ordered Sn₀.₃₇₅Ge₀.₆₂₅ (P3m1), -1% biaxial strain in the (0001) plane / DFT (PBE) / E_strain 2.072 meV/atom / average in-plane stress (σxx + σyy)/2 (tensile > 0) -1.196 GPa
Ni₂CaAs₂O₈ (R3̄) / PBE+U / average volume per atom 12 Å³ per atom
LaYO3 (P3m1) / GW (G0W0@PBE) / theoretical VBM–CBM gap 5.7 eV
orthorhombic mercury(II) oxide, +0.75% shear strain between [001] and [100] / PBE+D3(BJ) (remark: without LO-TO splitting) / highest optical phonon frequency at Γ 558 cm⁻¹
InAu3O2 (Pmma) / SevenNet-0 (machine-learned potential) / enthalpy of formation -0.3 eV per atom
lithium silver rhodium oxide (LiAg₃Rh₂O₆) (C2/m), +4.5% uniaxial strain along [001], other dimensions held / MACE-MPA-0 (machine-learned potential) / E_strain 18.41 meV/atom / uniaxial stress (tension positive) 9.992 GPa
NiSr₂TeO₆ (I4/m), -1% uniaxial strain along [001] / DFT (PBE) (remark: not the ground state) / largest on-site spin moment 1.553 μ_B / E_strain 0.561 meV/atom / uniaxial stress (tension positive) -1.379 GPa
Sb₂Te₃ (antimony(III) telluride) (R3̄m), +1.5% uniaxial strain along [11-20] / PBEsol+D3(BJ) / theoretical VBM–CBM gap 0.0 eV [observed: unstrained Sb2Te3 (tetradymite, R-3m): band gap = 0.3 eV (298 K)]
Sr2CoWS6 (Fm-3m), at 4 GPa / DFT (PBE) (remark: doubtful) / N(E) within ~0.2 eV of EF 0.381 states/eV per atom / degree of spin polarisation around EF 12.16 %
rock-salt titanium nitride (Fm3̄m) / optB88-vdW / second-order elastic constant C44 165.0 GPa / Voigt-Reuss-Hill Poisson ratio ν_VRH 0.226 / isotropic aggregate VP 9.998 km s⁻¹ / isotropic aggregate VS 5.952 km s⁻¹ / elastic Debye temperature θD 924.3 K [observed: C44 = 163 GPa (cubic), Poisson's ratio = 0.25, longitudinal speed of sound = 9.4 km/s (Brillouin scattering), transverse speed of sound = 5.72 km/s (Brillouin scattering), Debye temperature = 636 K (rock-salt (B1))]
PbTiO2Se (P4/mmm) / SevenNet-l3i5 (machine-learned potential) / minimum optical phonon frequency ω_min at the Γ point (imaginary modes negative) -383.8 cm⁻¹
gahnite (zinc aluminate) / HSE06@PBE / theoretical VBM–CBM gap 6.0 eV
MoSeTe (P6̄m2), +0.75% uniaxial strain along [1-100] / LDA (VWN) / theoretical VBM–CBM gap 0.5 eV
tin tungsten oxide (SnWO₅) (Cc), at 6 GPa / MS2 / electron effective mass 1.31 mₑ
ordered Sn₀.₁₂₅Ge₀.₂₅Si₀.₆₂₅ (P3m1), at 4 GPa / DFT (LDA) / theoretical VBM–CBM gap 0.0 eV
W₆YP₄Cl₄ (P1̄) / DFT (PBE) / N(E) within ~0.4 eV of EF 0.257 states/eV per atom